| compound | case | theory | remark | result |
|---|---|---|---|---|
| amorphous InGaZnO4 of low density (5.53 g/cm³) | Zn atom (bonded to 4 O; 3.95 Å from the defect) at an O vacancy holding one H (charge -1; as H on metal; the missing O was bonded to 2 In and 1 Zn; nearest metals In at 2.0 Å, In at 2.1 Å, Zn at 2.7 Å, Zn at 3.5 Å and In at 3.6 Å) | HSE06 on r2SCAN geometries | such values missed their lab check; a learned potential made the glass; it may ionize in a larger cell; metals trap two of the electrons, and in HSE06 such forms are almost never as stable as charge +1 | ⁶⁷Zn NMR quadrupolar coupling parameter C_Q -11.5 MHz |
| a-In-Zn-O (cation ratio In:Zn = 1:3) | Zn atom (bonded to 4 O at 1.85 to 2.06 Å), defect-free, melt-quenched sample 4 | LAK on r2SCAN geometries | such values missed their lab check; a learned potential made the glass | ⁶⁷Zn NMR quadrupolar coupling parameter C_Q -31.8 MHz |
| a-In-Zn-O (cation ratio In:Zn = 1:5) | Zn atom (bonded to 4 O; 2.94 Å from the defect) at interstitial H (charge -1; as H on metal; nearest metals Zn at 1.6 Å, Zn at 1.9 Å, Zn at 2.4 Å, Zn at 2.4 Å and Zn at 2.9 Å) | LAK on r2SCAN geometries | such values missed their lab check; a learned potential made the glass; usually not the lowest form at this charge; the sign means little, as η is near 1 | ⁶⁷Zn NMR quadrupolar coupling parameter C_Q 36.2 MHz |
| amorphous In-Ga-Zn oxide (In:Ga:Zn = 5:1:6) | Zn atom (bonded to 4 O at 1.93 to 2.13 Å), defect-free, quenched sample 4 | LAK on r2SCAN geometries | such values missed their lab check; a learned potential made the glass | ⁶⁷Zn NMR quadrupolar coupling parameter C_Q 27.3 MHz |
| a-In-Zn-O (cation ratio In:Zn = 1:2) | Zn atom (bonded to 5 O; 3.61 Å from the defect) at an O vacancy holding two H (charge +2; as one H on metal and a hydroxyl; the missing O was bonded to 2 In and 2 Zn; nearest metals Zn at 1.9 Å, In at 2.0 Å, In at 2.3 Å, Zn at 3.0 Å and Zn at 3.5 Å) | HSE06 on r2SCAN geometries | such values missed their lab check; a learned potential made the glass | ⁶⁷Zn NMR quadrupolar coupling parameter C_Q -18.5 MHz |
| amorphous oxide with a metal composition of In:Ga:Zn = 3:1:2 | Zn atom (bonded to 4 O; 3.75 Å from the defect) at an O vacancy (charge 0; the missing O was bonded to 3 In; nearest metals In at 1.3 Å, In at 1.9 Å, In at 2.6 Å, In at 3.6 Å and Zn at 3.8 Å) | LAK on r2SCAN geometries | such values missed their lab check; a learned potential made the glass | ⁶⁷Zn NMR quadrupolar coupling parameter C_Q -27.7 MHz |
| a-In-Zn-O (cation ratio In:Zn = 1:1) | Zn atom (with a share of the trapped electrons; neighbours O at 1.95, 1.97 and 2.01 Å; nearest metal In at 2.65 Å; 4.96 Å from the defect) at interstitial H (charge -1; as a hydroxyl; nearest metals Zn at 2.3 Å, In at 2.5 Å, In at 2.6 Å, In at 2.8 Å and In at 2.8 Å) | HSE06 on r2SCAN geometries | such values missed their lab check; a learned potential made the glass; metals trap two of the electrons, and in HSE06 such forms are almost never as stable as charge +1; includes a lasting rearrangement of the glass | ⁶⁷Zn NMR quadrupolar coupling parameter C_Q -14.3 MHz; asymmetry ηQ of the quadrupole coupling tensor 0.73 |
| amorphous oxide with a metal composition of In:Ga:Zn = 5:1:3 | Zn atom (bonded to 5 O; 3.21 Å from the defect) at interstitial H (charge +1; as a hydroxyl; nearest metals Zn at 2.6 Å, In at 2.8 Å, Zn at 2.8 Å, In at 2.9 Å and Ga at 3.0 Å) | r²SCAN | such values missed their lab check; a learned potential made the glass; includes a lasting rearrangement of the glass | ⁶⁷Zn NMR quadrupolar coupling parameter C_Q 16.2 MHz; asymmetry ηQ of the quadrupole coupling tensor 0.36 |
| amorphous In-Ga-Zn oxide (In:Ga:Zn = 3:1:1) | Zn atom (bonded to 4 O at 1.90 to 2.04 Å), defect-free, quenched sample 1 | r2SCAN with semicore states | such values missed their lab check; a learned potential made the glass | ⁶⁷Zn NMR quadrupolar coupling parameter C_Q 28.5 MHz |
| amorphous oxide with a metal composition of In:Ga:Zn = 1:1:2 | Zn atom (bonded to 4 O; 2.91 Å from the defect) at an O vacancy holding one H (charge -1; as H on metal; the missing O was bonded to 1 Ga and 2 Zn; nearest metals Zn at 1.6 Å, Zn at 1.9 Å, Ga at 2.0 Å, Zn at 2.9 Å and Ga at 3.3 Å) | r²SCAN | such values missed their lab check; a learned potential made the glass; it may ionize in a larger cell; metals trap two of the electrons, and in HSE06 such forms are almost never as stable as charge +1 | ⁶⁷Zn NMR quadrupolar coupling parameter C_Q -26.3 MHz; asymmetry ηQ of the quadrupole coupling tensor 0.56 |
| amorphous oxide with a metal composition of In:Ga:Zn = 4:2:3 | Zn atom (bonded to 4 O; 2.61 Å from the defect) at interstitial H (charge -1; as a hydroxyl; nearest metals Zn at 2.4 Å, Zn at 2.6 Å, Ga at 2.7 Å, In at 2.8 Å and In at 2.8 Å) | LAK on r2SCAN geometries | such values missed their lab check; a learned potential made the glass; metals trap two of the electrons, and in HSE06 such forms are almost never as stable as charge +1 | ⁶⁷Zn NMR quadrupolar coupling parameter C_Q 21.9 MHz |
| amorphous oxide with a metal composition of In:Ga:Zn = 1:3:6 | Zn atom (bonded to 6 O at 2.00 to 2.48 Å), defect-free, melt-quenched sample 4 | HSE06 on r2SCAN geometries | such values missed their lab check; a learned potential made the glass | ⁶⁷Zn NMR quadrupolar coupling parameter C_Q -17.4 MHz |
| a-Ga-Zn-O (cation ratio Ga:Zn = 1:5) | Zn atom (bonded to 4 O; 3.71 Å from the defect) at an O vacancy (charge 0; the missing O was bonded to 4 Zn; nearest metals Zn at 1.6 Å, Zn at 1.7 Å, Zn at 1.7 Å, Zn at 1.9 Å and Zn at 3.7 Å) | LAK on r2SCAN geometries | such values missed their lab check; a learned potential made the glass | ⁶⁷Zn NMR quadrupolar coupling parameter C_Q 30.7 MHz |
| amorphous oxide with a metal composition of In:Ga:Zn = 2:1:2 | Zn atom (bonded to 5 O at 1.97 to 2.22 Å), defect-free, melt-quenched sample 3 | r²SCAN | such values missed their lab check; a learned potential made the glass; the sign means little, as η is near 1 | ⁶⁷Zn NMR quadrupolar coupling parameter C_Q -20.3 MHz; asymmetry ηQ of the quadrupole coupling tensor 0.96 |
| a-Ga-Zn-O (cation ratio Ga:Zn = 1:1) | Zn atom (bonded to 4 O at 1.89 to 2.11 Å), defect-free, melt-quenched sample 2 | r²SCAN | such values missed their lab check; a learned potential made the glass | ⁶⁷Zn NMR quadrupolar coupling parameter C_Q 19.4 MHz; asymmetry ηQ of the quadrupole coupling tensor 0.41 |
| amorphous oxide with a metal composition of In:Ga:Zn = 2:3:1 | Zn atom (bonded to 4 O at 1.92 to 2.22 Å), defect-free, melt-quenched sample 2 | r²SCAN | such values missed their lab check; a learned potential made the glass | ⁶⁷Zn NMR quadrupolar coupling parameter C_Q 32.7 MHz; asymmetry ηQ of the quadrupole coupling tensor 0.26 |
| amorphous In-Ga-Zn oxide (In:Ga:Zn = 1:2:1) | Zn atom (with a share of the trapped electrons; neighbours O at 1.89, 1.98 and 2.04 Å; nearest metal Ga at 2.38 Å; 3.44 Å from the defect) at an O vacancy holding one H (charge -1; as H on metal; the missing O was bonded to 1 In, 2 Ga and 1 Zn; nearest metals Zn at 1.8 Å, In at 2.2 Å, Ga at 2.4 Å, Ga at 3.1 Å and Zn at 3.4 Å) | LAK on r2SCAN geometries | such values missed their lab check; a learned potential made the glass; it may ionize in a larger cell; metals trap two of the electrons, and in HSE06 such forms are almost never as stable as charge +1 | ⁶⁷Zn NMR quadrupolar coupling parameter C_Q 19.0 MHz; asymmetry ηQ of the quadrupole coupling tensor 0.49 |
| a-Ga-Zn-O (cation ratio Ga:Zn = 1:2) | Zn atom (bonded to 4 O; 3.70 Å from the defect) at an O vacancy (charge +2; the missing O was bonded to 4 Zn; nearest metals Zn at 2.1 Å, Zn at 2.4 Å, Zn at 2.5 Å, Zn at 2.9 Å and Ga at 3.0 Å) | HSE06 on r2SCAN geometries | such values missed their lab check; a learned potential made the glass; includes a lasting rearrangement of the glass | ⁶⁷Zn NMR quadrupolar coupling parameter C_Q 8.8 MHz |
| amorphous oxide with a metal composition of In:Ga:Zn = 2:1:1 | Zn atom (bonded to 4 O; 3.08 Å from the defect) at an O vacancy (charge +2; the missing O was bonded to 1 In and 2 Ga; nearest metals In at 2.0 Å, Ga at 2.6 Å, Ga at 2.7 Å, Zn at 3.1 Å and Zn at 3.3 Å) | LAK on r2SCAN geometries | such values missed their lab check; a learned potential made the glass | ⁶⁷Zn NMR quadrupolar coupling parameter C_Q 22.9 MHz |
| amorphous oxide with a metal composition of In:Ga:Zn = 2:2:1 | Zn atom (bonded to 4 O; 3.81 Å from the defect) at interstitial H (charge -1; as a hydroxyl; nearest metals Zn at 2.6 Å, In at 2.7 Å, In at 2.8 Å, In at 3.0 Å and Ga at 3.2 Å) | HSE06 on r2SCAN geometries | such values missed their lab check; a learned potential made the glass; metals trap two of the electrons, and in HSE06 such forms are almost never as stable as charge +1; includes a lasting rearrangement of the glass; the sign means little, as η is near 1 | ⁶⁷Zn NMR quadrupolar coupling parameter C_Q 10.3 MHz |
| amorphous oxide with a metal composition of In:Ga:Zn = 1:1:4 | Zn atom (bonded to 4 O at 1.91 to 2.07 Å), defect-free, melt-quenched sample 4 | r²SCAN | such values missed their lab check; a learned potential made the glass | ⁶⁷Zn NMR quadrupolar coupling parameter C_Q 24.0 MHz; asymmetry ηQ of the quadrupole coupling tensor 0.31 |
| amorphous oxide with a metal composition of In:Ga:Zn = 1:3:2 | Zn atom (bonded to 5 O; to 4 O without the defect; 3.62 Å from the defect) at an O vacancy holding one H (charge -1; as H on metal; the missing O was bonded to 3 Ga and 1 Zn; nearest metals Ga at 2.0 Å, Ga at 2.2 Å, Ga at 2.4 Å, Zn at 2.4 Å and Ga at 3.0 Å) | LAK on r2SCAN geometries | such values missed their lab check; a learned potential made the glass; it may ionize in a larger cell; metals trap two of the electrons, and in HSE06 such forms are almost never as stable as charge +1; includes a lasting rearrangement of the glass | ⁶⁷Zn NMR quadrupolar coupling parameter C_Q -22.8 MHz |